SrCrO₃ (space group No. 123) was studied in r²SCAN+rVV10, where its magnetic moment equals 0.00 μB/atom.
Within r2SCAN, BaSrMg₂Rh (space group No. 59) is found to have a magnetic moment of 0.00 μB/atom.
Within r²SCAN+rVV10, Zn₄TeCl₆ (space group No. 146) is found to have a magnetic moment of 0.00 μB/atom.
Within r2SCAN, HfTa₂Os₂ (space group No. 139) is found to have a magnetic moment of 0.00 μB/atom.
B2 LaSb was studied in r²SCAN+rVV10, where its magnetic moment equals 0.00 μB/atom.
Within PBEsol, LiTaPd2 (space group I4/mmm) is found to have a magnetic moment of 0.00 μB/atom.
LiCa₃NbN₄ (space group No. 52) was studied in r²SCANh, where its magnetic moment equals 0.00 μB/atom.
YSeF (space group No. 187) was studied in HSE06, where its magnetic moment equals 0.00 μB/atom.
BaHgO₂ (space group No. 166) was studied in r²SCAN+rVV10, where its magnetic moment equals 0.00 μB/atom.
Ba₈Ti₃SiS₁₆ (space group No. 6) was studied in r2SCAN, where its magnetic moment equals 0.00 μB/atom.
Within HSE06+D3, Cd2PI (space group Pmc21) is found to have a magnetic moment of 0.00 μB/atom.
Rb₂PdP₂ (space group No. 63) was studied in r²SCAN+rVV10, where its magnetic moment equals 0.00 μB/atom.
Within r²SCAN+rVV10, BiCO₂I₃ (space group No. 155) is found to have a magnetic moment of 0.00 μB/atom.
Within r2SCAN, Ti₂CdC MAX phase is found to have a magnetic moment of 0.00 μB/atom.
KAsF6 (space group P-3) was studied in r²SCAN+rVV10, where its magnetic moment equals 0.00 μB/atom.
LiNi₂Al₅ (space group No. 139) was studied in r2SCAN, where its magnetic moment equals 0.00 μB/atom.